Calculated properties

compound  case  theory  remark  ΔΦB,n (> 0 when the effective work function increases) [eV]
Si_Hf substitutional defect in the TaC(001)/m-HfO2(001)/TaC(001) heterostructure  3.2 Å from the electrode's outer plane at interface 1, in the monoclinic HfO2, at a site bonded to 1 C + 5 O, 7.5×10¹³ per cm²  GGA-PBEsol  one site in one model; the defect moves or rebonds away from this site; includes another atom's leaving its site; includes a wider rearrangement of the stack; another form of the defect shifts it differently; only its sign was checked against measurements  0.57
interstitial H in a stack of amorphous HfO2 and amorphous SiO2 between TiN(001) electrodes with 1.7 more O per nm²  4.0 Å from the electrode's outer plane at interface 1 (with the amorphous HfO2), in the amorphous HfO2, 8.6×10¹³ per cm²  LAK  one site in one model; includes a wider rearrangement of the stack; another form of the defect shifts it differently; only its sign was checked against measurements  0.00